First-principles data

At the r2SCAN meta-GGA level, tetragonal NiUSb2 (P4/nmm) shows a U 6d partial density of states at the Fermi level per eV per U atom of 0.45, a U 5f partial density of states at the Fermi level per eV per U atom of 0.87, a Ni 3d partial density of states at the Fermi level per eV per Ni atom of 0.63, a Sb 5s partial density of states at the Fermi level per eV per Sb atom of 0.021 and a Sb 5p partial density of states at the Fermi level per eV per Sb atom of 0.29. According to r2SCAN meta-GGA, monoclinic RhY4SeS2 (P2/m) has an Y 4d orbital occupancy per atom of 2.0, a Rh 4d orbital occupancy per atom of 8.5, a DOS-weighted average of E − EF over occupied Rh 4d states of -2.51 eV, a Se 4p orbital occupancy per atom of 4.6, a DOS-weighted average of E − EF over occupied Se 4p states of -4.80 eV and a S 3p orbital occupancy per atom of 4.7. According to r²SCAN+rVV10, monoclinic Cd2TlNaBr6 (C2/c) has a mean energy of the filled bromine 4p states measured from the valence band edge of -1.82 eV. According to r²SCAN+U, trigonal TiNpTlCl6 (P-31c) has a total magnetic moment per atom of 0.00 μB/atom. According to r2SCAN meta-GGA, orthorhombic Fe4Tm3Ge4 (Immm) has a volume per atom of 17.1 Å^3/atom. At the r2SCAN meta-GGA level, BaAu2As2 (P21/m) (remark: metallic, and in good metals electrons carry most of the heat) shows a K/μ of 3.25, a speed of sound (longitudinal) of 3.31 km s⁻¹, a shear-wave speed cs of 1.55 km s⁻¹, a mean sound velocity vm of 1.74 km s⁻¹, a Debye temperature of 182 K and a minimal lattice thermal conductivity (k_min) of 0.44 W m-1 K-1. According to r²SCAN+U+rVV10, trigonal MnCdPbCl6 (P-31c) has a ΔEf of -1.44 eV atom⁻¹. At the r2SCAN meta-GGA level, hexagonal PdSc2 (P-62m) shows a CIE 1976 lightness of 69, a colour parameter a* of 2, a CIE b* of -1 and a metric chroma C*ab of 2. At the r2SCAN meta-GGA level, orthorhombic AlZn2Nb2 (Cmmm) shows a reflectance at 450 nm of 53 %, a reflectance at 550 nm of 54 %, a reflectance at 633 nm of 55 % and a reflectance at 650 nm of 55 %. At the r²SCAN shifted to the HSE06 gap level, orthorhombic LiRb2PO4 (Cmc2_1) shows a static refractive index n(0) of 1.57, a high-frequency dielectric constant ε∞ of 2.47, an index of refraction n for 589 nm light of 1.58, a long-wavelength Δn of 0.006, a birefringence (λ = 589 nm) of 0.007 and an Abbe's number of 75. According to r2SCAN meta-GGA, tetragonal AgHf2ScN (P4/mmm) has a Sc 3d orbital occupancy per atom of 1.8, a DOS-weighted average of E − EF over occupied Sc 3d states of -2.01 eV, a Hf 5d orbital occupancy per atom of 2.9, a DOS-weighted average of E − EF over occupied Hf 5d states of -2.25 eV, an Ag 4d orbital occupancy per atom of 9.6 and a DOS-weighted average of E − EF over occupied Ag 4d states of -5.04 eV. At the r²SCAN+U level, cubic Fe3ZnSr4O12 (Im-3m) shows a mean atoms-in-molecules (AIM) charge on Sr of 1.64 e, a mean atoms-in-molecules (AIM) charge on Zn of 1.46 e, a mean atoms-in-molecules (AIM) charge on Fe of 1.97 e and a mean atoms-in-molecules (AIM) charge on O of -1.16 e. At the r2SCAN meta-GGA level, tetragonal IrScNa2O6 (I4/m) shows an Ir–O nearest-neighbor distance of 1.88 Å, a Sc–O nearest-neighbor distance of 2.07 Å and a Na–O nearest-neighbor distance of 2.45 Å. At the r2SCAN meta-GGA level, monoclinic SnMnAc2S6 (P2_1/c) shows a mean energy of the filled tin 5s states measured from the valence band edge of -8.30 eV, a Sn 5p orbital occupancy per atom of 1.9, a S 3p orbital occupancy per atom of 4.7 and a mean energy of the filled sulfur 3p states measured from the valence band edge of -2.52 eV. According to HSE06 hybrid DFT, brownmillerite Mn2Sr2O5 (Ima2) has a calculated minimum direct energy gap of 2.16 eV. At the r²SCAN shifted to the HSE06 gap level, triclinic FeNa4O4 (P-1) shows a principal refractive index at 589 nm (axis inclined 6° to c) of 1.73, a real part of the refractive index at 589 nm with the electric field 32° off the b axis of 1.97 and a refractive index at 589 nm for light polarized at 48° to a of 2.06.